Calculated properties

Task: estimate the DFT (r2SCAN) result for a Zn atom (bonded to 4 O; 3.37 Å from the defect) at an O vacancy (charge 0; the missing O was bonded to 1 In, 1 Ga and 1 Zn; nearest metals Ga at 1.5 Å, In at 1.9 Å, Zn at 3.0 Å, Zn at 3.4 Å and Zn at 3.7 Å) in low-density a-InGaZnO₄ model with ρ = 5.24 g·cm⁻³ (remark: such values missed their lab check; a learned potential made the glass).
Answer: ⁶⁷Zn quadrupolar coupling constant C_Q -15.4 MHz and EFG asymmetry parameter η 0.72

Q: What does LAK on r2SCAN geometries give for a Zn atom (bonded to 4 O; 2.45 Å from the defect) at interstitial H (charge +1; as a hydroxyl; nearest metals Zn at 2.4 Å, Zn at 2.4 Å, Zn at 2.4 Å, Zn at 2.5 Å and Zn at 2.5 Å) in amorphous indium-zinc oxide (1:5 In:Zn) (remark: such values missed their lab check; a learned potential made the glass)?
A: The ⁶⁷Zn quadrupolar coupling constant C_Q is 7.9 MHz.

Q: What does LAK on r2SCAN geometries give for a Zn atom (bonded to 4 O; 3.76 Å from the defect) at an O vacancy (charge 0; the missing O was bonded to 4 Zn; nearest metals Zn at 1.5 Å, Zn at 1.5 Å, Zn at 1.8 Å, Ga at 2.9 Å and Zn at 3.0 Å) in amorphous Ga-Zn oxide (Ga:Zn = 1:2) (remark: such values missed their lab check; a learned potential made the glass)?
A: The ⁶⁷Zn quadrupolar coupling constant C_Q is -9.0 MHz.

Task: estimate the DFT (r2SCAN) result for a Zn atom (bonded to 3 O; to 4 O without the defect; 3.68 Å from the defect) at interstitial H (charge -1; as a hydroxyl; nearest metals Zn at 2.4 Å, In at 2.5 Å, Zn at 2.6 Å, In at 2.6 Å and Zn at 2.8 Å) in amorphous indium-zinc oxide (1:3 In:Zn) (remark: such values missed their lab check; a learned potential made the glass; metals trap two of the electrons, and in HSE06 such forms are almost never as stable as charge +1; includes a lasting rearrangement of the glass).
Answer: ⁶⁷Zn quadrupolar coupling constant C_Q 11.1 MHz and EFG asymmetry parameter η 0.70

Task: estimate the DFT (r2SCAN) result for a Zn atom (bonded to 5 O; 2.27 Å from the defect) at interstitial H (charge -1; as a hydroxyl; nearest metals Zn at 2.3 Å, In at 2.4 Å, In at 2.7 Å, In at 2.8 Å and In at 3.0 Å) in amorphous In-Ga-Zn oxide (In:Ga:Zn = 3:1:2) (remark: such values missed their lab check; a learned potential made the glass; metals trap two of the electrons, and in HSE06 such forms are almost never as stable as charge +1; includes a lasting rearrangement of the glass).
Answer: ⁶⁷Zn quadrupolar coupling constant C_Q 15.8 MHz and EFG asymmetry parameter η 0.89

Task: estimate the LAK on r2SCAN geometries result for a Zn atom (bonded to 5 O; to 4 O without the defect; 3.96 Å from the defect) at an O vacancy holding two H (charge 0; as two H on metals; the missing O was bonded to 2 Ga and 1 Zn; nearest metals Ga at 1.7 Å, Zn at 1.9 Å, Ga at 2.9 Å, Zn at 3.4 Å and Zn at 3.6 Å) in amorphous gallium-zinc oxide (1:5 Ga:Zn) (remark: such values missed their lab check; a learned potential made the glass; includes a lasting rearrangement of the glass).
Answer: ⁶⁷Zn quadrupolar coupling constant C_Q 13.5 MHz

Task: estimate the LAK on r2SCAN geometries result for a Zn atom (bonded to 4 O; 3.79 Å from the defect) at an O vacancy (charge +2; the missing O was bonded to 4 In; nearest metals In at 2.0 Å, In at 2.1 Å, In at 2.3 Å, In at 2.6 Å and In at 3.4 Å) in amorphous indium-zinc oxide (2:1 In:Zn) (remark: such values missed their lab check; a learned potential made the glass).
Answer: ⁶⁷Zn quadrupolar coupling constant C_Q 23.4 MHz

Task: estimate the HSE06 on r2SCAN geometries result for a Zn atom (neighbours O at 1.91, 2.02, 2.14 and 2.22 Å; H at 1.76 Å; nearest metal Zn at 2.72 Å; 1.76 Å from the defect) at interstitial H (charge -1; as H on metal; nearest metals Zn at 1.8 Å, In at 1.9 Å, Zn at 3.0 Å, Zn at 3.1 Å and In at 3.2 Å) in amorphous InGaZnO_x (In/Ga/Zn molar ratio 4/2/3) (remark: such values missed their lab check; a learned potential made the glass; usually not the lowest form at this charge).
Answer: ⁶⁷Zn quadrupolar coupling constant C_Q -23.7 MHz and EFG asymmetry parameter η 0.64

Q: What does LAK on r2SCAN geometries give for a Zn atom (with a share of the trapped electrons; neighbours O at 1.93 and 2.03 Å; nearest metal Zn at 2.42 Å; 1.53 Å from the defect) at an O vacancy (charge 0; the missing O was bonded to 1 In and 3 Zn; nearest metals Zn at 1.5 Å, Zn at 1.7 Å, Zn at 1.8 Å, In at 2.3 Å and Zn at 3.3 Å) in amorphous In-Ga-Zn oxide (In:Ga:Zn = 1:1:4) (remark: such values missed their lab check; a learned potential made the glass)?
A: The ⁶⁷Zn quadrupolar coupling constant C_Q is 40.0 MHz and the EFG asymmetry parameter η is 0.55.

Q: What does HSE06 on r2SCAN geometries give for a Zn atom (bonded to 4 O; 3.16 Å from the defect) at interstitial H (charge -1; as H on metal; nearest metals In at 1.8 Å, In at 2.0 Å, Ga at 2.8 Å, In at 3.1 Å and Zn at 3.2 Å) in amorphous InGaZnO_x (In/Ga/Zn molar ratio 2/2/1) (remark: such values missed their lab check; a learned potential made the glass; usually not the lowest form at this charge)?
A: The ⁶⁷Zn quadrupolar coupling constant C_Q is 29.4 MHz.

Task: estimate the HSE06 on r2SCAN geometries result for a Zn atom (bonded to 4 O; 3.87 Å from the defect) at an O vacancy holding two H (charge +2; as one H on metal and a hydroxyl; the missing O was bonded to 1 Ga and 3 Zn; nearest metals Ga at 1.7 Å, Zn at 2.0 Å, Zn at 2.1 Å, Zn at 2.4 Å and Ga at 3.3 Å) in amorphous InGaZnO_x (In/Ga/Zn molar ratio 1/3/6) (remark: such values missed their lab check; a learned potential made the glass; includes a lasting rearrangement of the glass).
Answer: ⁶⁷Zn quadrupolar coupling constant C_Q -27.0 MHz

Q: What does LAK on r2SCAN geometries give for a Zn atom (bonded to 4 O; to 5 O without the defect; 3.59 Å from the defect) at interstitial H (charge -1; as a hydroxyl; nearest metals Zn at 2.4 Å, Zn at 2.4 Å, Zn at 2.5 Å, In at 2.7 Å and In at 3.0 Å) in amorphous indium-zinc oxide (1:1 In:Zn) (remark: such values missed their lab check; a learned potential made the glass; it may ionize in a larger cell; metals trap two of the electrons, and in HSE06 such forms are almost never as stable as charge +1; the sign means little, as η is near 1)?
A: The ⁶⁷Zn quadrupolar coupling constant C_Q is -20.7 MHz.

Q: What does LAK on r2SCAN geometries give for a Zn atom (bonded to 4 O at 1.90 to 2.08 Å) in amorphous InGaZnO_x (In/Ga/Zn molar ratio 3/2/1) (quenched sample no. 1, free of defects) (remark: such values missed their lab check; a learned potential made the glass)?
A: The ⁶⁷Zn quadrupolar coupling constant C_Q is 21.5 MHz.

Q: What does HSE06 on r2SCAN geometries give for a Zn atom (bonded to 4 O; 3.24 Å from the defect) at an O vacancy (charge +2; the missing O was bonded to 4 In; nearest metals In at 1.7 Å, In at 2.1 Å, In at 2.3 Å, In at 2.5 Å and Zn at 3.2 Å) in amorphous InGaZnO_x (In/Ga/Zn molar ratio 5/1/6) (remark: such values missed their lab check; a learned potential made the glass; includes a lasting rearrangement of the glass)?
A: The ⁶⁷Zn quadrupolar coupling constant C_Q is 43.3 MHz.

Task: estimate the DFT (r2SCAN) result for a Zn atom (neighbours O at 1.96, 2.04, 2.07, 2.07 and 2.39 Å; nearest metal In at 2.97 Å; 2.18 Å from the defect) at interstitial H (charge +1; as a hydroxyl; nearest metals Zn at 2.2 Å, In at 2.5 Å, In at 2.6 Å, In at 2.7 Å and In at 2.9 Å) in amorphous InGaZnO_x (In/Ga/Zn molar ratio 10/1/1) (remark: such values missed their lab check; a learned potential made the glass).
Answer: ⁶⁷Zn quadrupolar coupling constant C_Q -15.7 MHz and EFG asymmetry parameter η 0.25

Q: What does HSE06 on r2SCAN geometries give for a Zn atom (bonded to 4 O; 3.66 Å from the defect) at an O vacancy (charge +2; the missing O was bonded to 2 In, 1 Ga and 1 Zn; nearest metals Ga at 2.1 Å, Zn at 2.4 Å, In at 2.4 Å, In at 2.6 Å and Ga at 3.2 Å) in amorphous In-Ga-Zn oxide (In:Ga:Zn = 2:1:2) (remark: such values missed their lab check; a learned potential made the glass)?
A: The ⁶⁷Zn quadrupolar coupling constant C_Q is -27.6 MHz.

Q: What does DFT (r2SCAN) give for a Zn atom (bonded to 4 O; 2.31 Å from the defect) at interstitial H (charge -1; as a hydroxyl; nearest metals Zn at 2.3 Å, Ga at 2.5 Å, In at 2.5 Å, Zn at 2.7 Å and Ga at 2.8 Å) in amorphous In-Ga-Zn oxide (In:Ga:Zn = 4:1:1) (remark: such values missed their lab check; a learned potential made the glass; it may ionize in a larger cell; metals trap two of the electrons, and in HSE06 such forms are almost never as stable as charge +1)?
A: The ⁶⁷Zn quadrupolar coupling constant C_Q is 20.4 MHz and the EFG asymmetry parameter η is 0.39.

Q: What does HSE06 on r2SCAN geometries give for a Zn atom (bonded to 4 O at 1.94 to 2.07 Å) in amorphous InGaZnO_x (In/Ga/Zn molar ratio 2/1/1) (quenched sample no. 4, free of defects) (remark: such values missed their lab check; a learned potential made the glass)?
A: The ⁶⁷Zn quadrupolar coupling constant C_Q is -20.5 MHz.

Task: estimate the DFT (r2SCAN) result for a Zn atom (neighbours O at 1.90, 2.03 and 2.03 Å; H at 1.68 Å; nearest metal In at 2.84 Å; 1.68 Å from the defect) at interstitial H (charge -1; as H on metal; nearest metals Zn at 1.7 Å, In at 2.0 Å, Zn at 2.5 Å, Ga at 3.1 Å and Zn at 3.1 Å) in amorphous InGaZnO_x (In/Ga/Zn molar ratio 1/1/2) (remark: such values missed their lab check; a learned potential made the glass; usually not the lowest form at this charge).
Answer: ⁶⁷Zn quadrupolar coupling constant C_Q -19.7 MHz and EFG asymmetry parameter η 0.27

Q: What does HSE06 on r2SCAN geometries give for a Zn atom (bonded to 4 O; 3.73 Å from the defect) at interstitial H (charge -1; as a hydroxyl; nearest metals Ga at 2.3 Å, Ga at 2.4 Å, Ga at 2.5 Å, In at 2.5 Å and In at 2.8 Å) in amorphous InGaZnO_x (In/Ga/Zn molar ratio 2/3/1) (remark: such values missed their lab check; a learned potential made the glass; it may ionize in a larger cell; metals trap two of the electrons, and in HSE06 such forms are almost never as stable as charge +1)?
A: The ⁶⁷Zn quadrupolar coupling constant C_Q is -24.7 MHz.

Task: estimate the r2SCAN with semicore states result for a Zn atom (bonded to 4 O at 1.92 to 2.03 Å) in amorphous In-Ga-Zn oxide (In:Ga:Zn = 1:3:2) (defect-free, quenched sample 7) (remark: such values missed their lab check; a learned potential made the glass).
Answer: ⁶⁷Zn quadrupolar coupling constant C_Q 24.8 MHz

Q: What does DFT (r2SCAN) give for a Zn atom (bonded to 4 O; 3.85 Å from the defect) at an O vacancy holding two H (charge +2; as one H on metal and a hydroxyl; the missing O was bonded to 3 In and 1 Ga; nearest metals Ga at 1.8 Å, In at 2.3 Å, In at 2.3 Å, In at 2.3 Å and In at 3.5 Å) in amorphous In-Ga-Zn oxide (In:Ga:Zn = 5:1:3) (remark: such values missed their lab check; a learned potential made the glass)?
A: The ⁶⁷Zn quadrupolar coupling constant C_Q is 26.2 MHz and the EFG asymmetry parameter η is 0.86.